Simulation summary

Task: estimate the r2SCAN with HSE06 band edges result for the Pt interstitial in GaN (growth conditions chosen to minimise the dopant's formation energy, Pt chemical potential -1.36 eV referenced to the element) (remark: a lower state may be missing; not checked against measurements).
Answer: formation energy at the VBM for charge state +2 6.08 eV, formation energy at the VBM for charge state +1 6.85 eV, formation energy at the VBM for charge state 0 8.41 eV and ΔH_f (E_F = E_VBM + E_g/2) 8.41 eV

Task: estimate the PBEsol on HSE06 geometries result for interstitial H (charge -1; 5.0 Å into the amorphous Al2O3 from the interface at the N face (000-1) of GaN; nearest its centre are H at 0.0 Å, Al at 1.8 Å and Al at 2.0 Å) in a stack of Al2O3 layer on the (0001) surface of GaN (remark: atoms' shifts narrowly missed their lab check; one small model of the interface; the glass has partly ordered).
Answer: defect-induced Al 2p BE shift in the initial-state approximation (one atom, 3.0 Å from the defect center) -0.31 eV, defect-induced O 1s BE shift in the initial-state approximation (one atom, 3.0 Å from the defect center) -0.27 eV and defect-induced O 1s BE shift in the initial-state approximation (one atom, 3.2 Å from the defect center) -0.28 eV

Task: estimate the r2SCAN+rVV10 result for the reaction [C2H5O]* + HfCl4 → Cl* + [C2H5O]HfCl3 at a full inhibitor layer of ethanol (bound by EtOH → C2H5O* + H*; 5.1 per nm²) on bare (001) face of TiSi2 in the C54 structure (Strukturbericht notation) (surface cell area 1.57 nm²) (remark: not checked against measurements; the slab has a lower form).
Answer: TS energy relative to separated reactants 0.30 eV, activation barrier from the adsorbed state 0.65 eV, reaction energy to the adsorbed products, relative to the separated reactants 0.26 eV and overall energy change of reaction from isolated reactants to isolated products 0.25 eV

Task: estimate the rev-vdW-DF2 result for Si(nPr)Cl3 adsorbed on bare TiN(100) (0.86 intact molecules per nm²) (remark: the same calculation in r2SCAN+rVV10 missed its lab check; at best metastable, as a reacted form is lower in r2SCAN+rVV10; a bond of the surface opens).
Answer: adsorption energy (negative if bound) -1.64 eV

Task: estimate the RPBE//rev-vdW-DF2 result for the surface reaction (CH3)2NNH2_ads → CH3N(CH2)NH2_ads + H_ads on single-crystal Ir(111) (remark: not checked against measurements).
Answer: ΔE_rxn (species adsorbed separately) -0.29 eV

Q: What does rev-vdW-DF2 give for the reaction 3 Ir(CH2CHCH2)(CO)3(g) + 15 SiH2I2(g) → Ir3Si5(s) + 10 SiHI3(g) + 3 CH3CHCH2(g) + 9 CO(g) + 17/2 H2(g) (remark: this method missed its lab check, putting depositions too far uphill)?
A: The electronic energy change of the reaction, ΔE is -1.79 eV, the reaction free energy ΔG(T = 200 °C, p_i = 1 bar for each gas) is -9.26 eV, the reaction free energy ΔG(T = 300 °C, p_i = 1 bar for each gas) is -10.70 eV and the reaction free energy ΔG(T = 400 °C, p_i = 1 bar for each gas) is -12.15 eV.

Task: estimate the HSE06 on r2SCAN+rVV10 geometries result for a free-standing (001) film of 6 cation layers cut from polar orthorhombic (Pca21) ZrO2 (polar axis c, with 2 HCl taken up on each face per 27 Å² cell, faces named by its polarization as cut) (remark: not checked against measurements; the film left that phase as it relaxed, and what it became depends on the search; sensitive to the arrangement of H).
Answer: E_vac at the face with positive polarisation charge referenced to E_vac at the face with negative polarisation charge -0.01 eV

Q: What does GGA-PBEsol give for the Σ49 (853)[-111] symmetric tilt grain boundary in fcc Rh (remark: not checked against measurements)?
A: The work of separation of the interface is 4.22 J/m^2.

Q: What does RPA+rSE@PBEsol//r2SCAN+rVV10 give for SiH4 adsorbed on β-Si3N4(0001) with 6.0 NH2 and 6.0 NH per nm² (coverage 0.67 per nm², intact) (remark: not checked against measurements)?
A: The adsorption energy (negative if bound) is -0.22 eV.

Q: What does DFT-LDA give for perovskite LaScO3 ((111) film at +2% biaxial strain, space group P21/c) (remark: not checked against measurements)?
A: The deformation energy vs. the unstressed lattice is 38.2 meV per formula unit and the average in-plane stress (tensile positive) is 4.9 GPa.

Task: estimate the r2SCAN-D4/SMD//B3LYP-D4 result for Si–H bond scission by OH⁻(aq) in the SiGe model cluster Si(GeH3)(OH)2–H (extra explicit waters: 3, etchant: 1 M, mechanism: associative, path: alternative to the lowest found) (remark: this method missed its lab check).
Answer: Gibbs free energy barrier at 25 °C (largest rise from the reactants or any preceding minimum) 50.2 kJ mol⁻¹

Task: estimate the ωB97M-V//ωB97X-D3(BJ) result for gaseous CoF(CO)2 (name: dicarbonylfluorocobalt) (remark: not checked against measurements; spin-contaminated).
Answer: vertical electron detachment energy of the anion 1.76 eV

Task: estimate the r2SCAN+rVV10//rev-vdW-DF2 result for the reaction CH3CH(CH3)NCCHN* → CH3C(CH3)NCCHN* + H* on Al/Co-terminated CoAl(110) (remark: the same calculation in rev-vdW-DF2 missed its lab check; the energy of spin polarization is rev-vdW-DF2's; the slab's lower magnetic state isn't used).
Answer: activation energy (E_a) relative to the adsorbed reactant state 0.88 eV

Q: What does RPBE give for C migration by the interstitial mechanism in Pt (Fm-3m) (path: the lowest for long-range travel)?
A: The activation barrier for hopping is 1.04 eV.

Task: estimate the GGA-PBEsol result for the band of the Si-Cl stretch of Cl bonded to Si (2 modes per cell) at the reacting site after the step SiH2Cl2(g) → SiH2Cl* + Cl* (at the two atoms of one dimer (bare Si and bare Ge)) on otherwise H-covered Si(001)-2×1 (2.4 nm² cell) (remark: the product may have lower forms).
Answer: average length of the bonds undergoing the stretching vibration 2.071 Å

Task: estimate the HSE06 hybrid DFT result for interstitial Cl in a stack of amorphous HfO2 between TiN(001) electrodes with 5.2 more O per nm² (2.3 Å from the electrode's outer plane at interface 1, 8.6×10¹³ per cm²) (remark: one site in one model; the defect moves or rebonds away from this site).
Answer: change in the electrode's Bader electron count caused by the defect -0.67 and chlorine Bader charge -0.69 e